First-principles data

Compound; Symmetry; Case; Method; Calculated band gap [eV]; experiment
MgZnW2O8; P2; +3% biaxial strain in the (001) plane; GW (G₀W₀@PBEsol); 4.68; -
PdSe; P42/m; uniaxial [100] strain of -1%; DFT-PBEsol; 0.00; unstrained PdSe (P42/m): band gap 0.2 eV (thermal gap)
Sr3SiSe; P3m1; 2 GPa; r2SCANh; 1.26; -
ordered CoNiSi0.5Ge1.5; Pm; uniaxial [010] strain of -3%; DFT (LDA); 0.00; -
ordered WTe1.5S0.5; -; sheet, biaxial strain ε∥ = +3%; DFT-HSE06; 1.44; -
β-Si3N4; P63/m; -; DFT-r2SCAN; 4.94; Si3N4 (amorphous): band gap 5.0 eV (stoichiometric)
ZrSnSe4; P-4m2; -; HSEsol; 0.00; -
CoPd3Ni2; C2/m; uniaxial [001] strain of -1.5%; DFT (LDA); 0.00; -